Simulation summary

vacuum-separated Hf0.5Zr0.5O2 (211) slab containing 5 cation planes and constructed from the antipolar orthorhombic structure (space group Pbca), indexed with a 10.0 × 5.2 × 5.1 Å unit cell, Hf and Zr alternating plane by plane, lateral cell vectors relaxed, areas per the as-cut cell, unpassivated faces by r2SCAN+rVV10 (remark: not checked against measurements) -> effective coordination number in cation layer 1 (counted from the face with the higher vacuum level) 5.8, effective coordination number in cation layer 2 (counted from the face with the higher vacuum level) 6.8, effective coordination number in cation layer 3 (counted from the face with the higher vacuum level) 6.8, effective coordination number in cation layer 4 (counted from the face with the higher vacuum level) 6.8, effective coordination number in cation layer 5 (counted from the face with the higher vacuum level) 5.7
a free-standing (110) film of 10 cation layers cut from zinc blende (F-43m) ZnO, indexed on a 4.5 × 4.5 × 4.5 Å cell, 2×2 cell, with 3 HF taken up on each face per 58 Å² cell by r2SCAN+rVV10 (remark: not checked against measurements) -> effective coordination number in cation layer 1 (counted from the surface, mean of both faces) 4.3, effective coordination number in cation layer 2 (counted from the surface, mean of both faces) 4.0, effective coordination number in cation layer 3 (counted from the surface, mean of both faces) 4.0, effective coordination number in cation layer 4 (counted from the surface, mean of both faces) 4.0, effective coordination number in cation layer 5 (counted from the surface, mean of both faces) 4.0
a free-standing (100) film of 6 cation layers cut from cubic (fluorite, Fm-3m) CeO2, with 1 × (O added as a peroxide) on each face per 29 Å² cell by r2SCAN+rVV10 (remark: not checked against measurements) -> effective coordination number in cation layer 1 (counted from the surface, mean of both faces) 6.4, effective coordination number in cation layer 2 (counted from the surface, mean of both faces) 7.7, effective coordination number in cation layer 3 (counted from the surface, mean of both faces) 7.9
unsupported 4-cation-layer slab model of the rutile (P42/mnm) SnO2 (110) surface, 2×1 cell, 1 × (O → 2 Cl) on each face, 43 Å² cell by r2SCAN+rVV10 (remark: not checked against measurements) -> effective coordination number in cation layer 1 (counted from the surface, mean of both faces) 5.6, effective coordination number in cation layer 2 (counted from the surface, mean of both faces) 6.0
substrate-free ZrO2 film with a thickness of 8 cation layers, cut parallel to the (101) plane of the polar Pca21 crystal, polar axis ∥ c, double-sided HF adsorption at 1 per 37 Å² per face by r2SCAN+rVV10 (remark: not checked against measurements; it may have no barrier to the lower form; only metastable) -> effective coordination number in cation layer 1 (counted from the polarization's positive face) 5.8, effective coordination number in cation layer 2 (counted from the polarization's positive face) 6.2, effective coordination number in cation layer 3 (counted from the polarization's positive face) 6.5, effective coordination number in cation layer 4 (counted from the polarization's positive face) 6.4, effective coordination number in cation layer 5 (counted from the polarization's positive face) 6.4, effective coordination number in cation layer 6 (counted from the polarization's positive face) 6.5
freestanding (-101)-oriented monoclinic HfO2 (P21/c) thin film with a thickness of 8 cation layers, 3 H2O adsorbed on each surface per 35 Å² cell by r2SCAN+rVV10 (remark: not checked against measurements) -> effective coordination number in cation layer 1 (counted from the surface, mean of both faces) 6.6, effective coordination number in cation layer 2 (counted from the surface, mean of both faces) 6.6, effective coordination number in cation layer 3 (counted from the surface, mean of both faces) 6.7, effective coordination number in cation layer 4 (counted from the surface, mean of both faces) 6.7
a free-standing (100) film of 8 cation layers cut from anatase (I41/amd) TiO2, 2×1 cell, with 2 × (O replaced by 2 Cl) on each face per 72 Å² cell by r2SCAN+rVV10 (remark: not checked against measurements) -> effective coordination number in cation layer 1 (counted from the surface, mean of both faces) 5.0, effective coordination number in cation layer 2 (counted from the surface, mean of both faces) 5.5, effective coordination number in cation layer 3 (counted from the surface, mean of both faces) 5.8, effective coordination number in cation layer 4 (counted from the surface, mean of both faces) 5.9